Relaxed structures from a DFT study of the gas-phase abstraction Ni(acac)2 + NH2 → Ni(CH3C(O)CHC(CH2)O)(acac) + NH3; acac: acetylacetonate

They can include metastable forms and fragments. Learned potentials proposed many of the starting structures.

The products' complex (10 C, 16 H, 1 N, 1 Ni and 4 O atoms, quartet), relaxed in ωB97X-D3(BJ):
32
pbc="F F F"
Ni -0.044 -0.82 -0.678
C -0.321 2.1 -3.818
H -0.711 3.125 -3.855
H -0.8 1.498 -4.605
H 0.76 2.112 -4.028
C -0.551 1.433 -2.478
O -0.124 0.237 -2.39
C -1.207 2.15 -1.465
H -1.512 3.173 -1.688
C -1.555 1.631 -0.197
C -2.337 2.505 0.759
H -3.288 2.005 1.002
H -1.77 2.598 1.698
H -2.543 3.505 0.354
O -1.285 0.472 0.23
C 2.983 0.366 1.976
H 0.882 -2.097 -2.828
H 3.213 0.302 3.041
H 3.591 1.001 1.327
C 1.879 -0.363 1.408
O 1.672 -0.231 0.147
C 1.13 -1.18 2.296
H 1.431 -1.171 3.344
C 0.074 -2.051 1.939
C -0.551 -2.917 3.011
H -0.541 -3.967 2.679
H -0.042 -2.832 3.98
H -1.605 -2.622 3.128
O -0.405 -2.187 0.776
N 0.961 -2.312 -1.84
H 1.929 -2.193 -1.557
H 0.685 -3.271 -1.667

The products' complex (10 C, 16 H, 1 N, 1 Ni and 4 O atoms, quartet), relaxed in ωB97X-V:
32
pbc="F F F"
Ni -0.045 -0.833 -0.685
C -0.298 2.082 -3.803
H -0.683 3.111 -3.845
H -0.779 1.48 -4.591
H 0.784 2.087 -4.01
C -0.537 1.42 -2.463
O -0.118 0.221 -2.369
C -1.193 2.139 -1.449
H -1.494 3.166 -1.668
C -1.539 1.608 -0.186
C -2.318 2.468 0.785
H -3.269 1.965 1.023
H -1.747 2.547 1.725
H -2.525 3.475 0.395
O -1.266 0.442 0.223
C 2.963 0.399 1.943
H 0.861 -2.084 -2.816
H 3.199 0.347 3.009
H 3.562 1.033 1.285
C 1.861 -0.344 1.388
O 1.645 -0.226 0.127
C 1.12 -1.16 2.284
H 1.42 -1.144 3.335
C 0.068 -2.034 1.924
C -0.566 -2.901 2.99
H -0.561 -3.95 2.655
H -0.06 -2.822 3.963
H -1.62 -2.599 3.105
O -0.401 -2.169 0.756
N 0.944 -2.294 -1.825
H 1.916 -2.174 -1.552
H 0.677 -3.257 -1.652

The reactants' complex (10 C, 16 H, 1 N, 1 Ni and 4 O atoms, quartet), relaxed in ωB97X-D3(BJ):
32
pbc="F F F"
Ni 0.214 0.132 0.135
C -2.57 3.327 0.88
H -3.453 2.725 1.143
H -2.887 4.203 0.297
H -2.11 3.658 1.824
C -1.591 2.448 0.131
O -1.14 1.461 0.781
C -1.269 2.767 -1.205
H -1.737 3.647 -1.647
C -0.433 1.986 -2.023
C -0.235 2.384 -3.469
H 0.842 2.505 -3.664
H -0.59 1.565 -4.114
H -0.764 3.31 -3.731
O 0.188 0.938 -1.666
C 2.592 -3.312 -0.868
H 2.752 -4.285 -0.384
H 3.548 -2.77 -0.936
H 2.236 -3.472 -1.897
C 1.584 -2.452 -0.135
O 1.416 -1.29 -0.608
C 0.906 -2.99 0.978
H 1.145 -4.011 1.277
C -0.103 -2.317 1.689
C -0.818 -3.034 2.814
H -1.891 -3.09 2.572
H -0.429 -4.046 2.987
H -0.725 -2.439 3.735
O -0.498 -1.13 1.473
N 1.65 1.015 1.029
H 1.54 1.819 1.646
H 2.63 0.747 0.956
